DFT results

At the r²SCAN level, largely disordered Hf3Ir on amorphous HfSiO4 with 7 O/nm² between them (remark: a learned potential made the glass) shows a Φ_m,vac (separated metal slab) of 3.869 eV.
At the r²SCAN level, zirconia covered by largely disordered Pb₃Ni (remark: a learned potential made the glass) shows a Φ_m,vac (separated metal slab) of 3.924 eV and an unrelaxed work of adhesion of 0.347 J/m2.